Calculated properties

r²SCAN+rVV10 gives C22H20N2O3 in P1 a hydrostatic pressure coefficient of the energy gap of -32.8 meV/GPa, a calculated band gap volume deformation potential of 0.39 eV, a calculated volume deformation potential of the minimum direct band gap of 0.42 eV and a bulk modulus of 12.0 GPa.
DFT (r2SCAN) predicts that RbSc3F10 in Pmma has a hydrostatic pressure coefficient of the energy gap of 88.2 meV/GPa, a calculated band gap volume deformation potential of -3.56 eV, a calculated volume deformation potential of the minimum direct band gap of -3.05 eV and a bulk modulus of 40.4 GPa.
DFT (r2SCAN) predicts that Ag2HgSiSe2S2 in Fmm2 has a hydrostatic pressure coefficient of the energy gap of 28.2 meV/GPa, a calculated band gap volume deformation potential of -1.56 eV, a calculated volume deformation potential of the minimum direct band gap of -1.99 eV and a bulk modulus of 55.3 GPa.
r²SCAN+rVV10 gives GeNb2Te4 in P21/c a hydrostatic pressure coefficient of the energy gap of -5.5 meV/GPa, a calculated band gap volume deformation potential of 0.16 eV, a calculated volume deformation potential of the minimum direct band gap of 0.34 eV and a bulk modulus of 29.6 GPa.
r²SCAN+U predicts that ZnVMoO4 in C2/c has a hydrostatic pressure coefficient of the energy gap of -9.0 meV/GPa, a calculated band gap volume deformation potential of 1.60 eV, a calculated volume deformation potential of the minimum direct band gap of 0.34 eV, a logarithmic derivative of the magnetic moment with respect to volume of 0.34 and a bulk modulus of 178 GPa.
r²SCAN+U gives Na2Li3FeO4 in Pnnm a hydrostatic pressure coefficient of the energy gap of -11.2 meV/GPa, a calculated band gap volume deformation potential of 0.83 eV, a calculated volume deformation potential of the minimum direct band gap of 0.83 eV, a logarithmic derivative of the magnetic moment with respect to volume of 0.02 and a bulk modulus of 74.5 GPa.
r²SCAN+rVV10 gives C4H12BN in P-1 a hydrostatic pressure coefficient of the energy gap of 122 meV/GPa, a calculated band gap volume deformation potential of -1.34 eV and a bulk modulus of 11.0 GPa.
r²SCAN+rVV10 gives K2CeYSe4 in P2/m a hydrostatic pressure coefficient of the energy gap of -104 meV/GPa, a calculated band gap volume deformation potential of 4.04 eV, a calculated volume deformation potential of the minimum direct band gap of 4.04 eV, a logarithmic derivative of the magnetic moment with respect to volume of 0.09 and a bulk modulus of 39.0 GPa.
DFT (r2SCAN) predicts that Y3Mg2Sb3O14 in R-3m has a hydrostatic pressure coefficient of the energy gap of 48.6 meV/GPa, a calculated band gap volume deformation potential of -8.43 eV, a calculated volume deformation potential of the minimum direct band gap of -8.22 eV and a bulk modulus of 173 GPa.
DFT (r2SCAN) predicts that Sr2Zn2Sb2O in P63/mmc has a hydrostatic pressure coefficient of the energy gap of -28.3 meV/GPa, a calculated band gap volume deformation potential of 1.53 eV, a calculated volume deformation potential of the minimum direct band gap of -1.26 eV and a bulk modulus of 54.1 GPa.
DFT (r2SCAN) predicts that potassium metaantimonate (KSbO3) in Fd-3m has a hydrostatic pressure coefficient of the energy gap of 90.5 meV/GPa, a calculated band gap volume deformation potential of -11.9 eV, a calculated volume deformation potential of the minimum direct band gap of -11.7 eV and a bulk modulus of 132 GPa.
r²SCAN+rVV10 gives Rb3SbSe3 in P213 a hydrostatic pressure coefficient of the energy gap of 3.2 meV/GPa, a calculated band gap volume deformation potential of -0.05 eV, a calculated volume deformation potential of the minimum direct band gap of 0.10 eV and a bulk modulus of 14.8 GPa.